Within HSE06 ΔSCF on r2SCAN geometries, an In atom (neighbours O at 2.09, 2.12, 2.14, 2.19, 2.21 and 2.47 Å; nearest metal Zn at 2.80 Å) in a-InGaZnO4 model prepared by cooling at 3 K/ps (defect-free, melt-quenched sample 6) (remark: not checked against measurements; a learned potential made the glass) is found to have an In 3d binding energy relative to the average for indium in the defect-free film of -0.29 eV.
An In atom (with a share of the trapped electrons; neighbours O at 2.16, 2.20, 2.21 and 2.22 Å; nearest metal In at 2.88 Å; 1.73 Å from the defect) at an O vacancy (charge 0; the missing O was bonded to 3 In; nearest metals In at 1.6 Å, In at 1.7 Å, In at 2.0 Å and In at 3.8 Å) in a-In-Zn-O (cation ratio In:Zn = 5:1) was studied in LAK ΔSCF on r2SCAN geometries (remark: not checked against measurements; a learned potential made the glass), where its In 3d binding energy relative to the average for indium in the defect-free film equals 0.39 eV.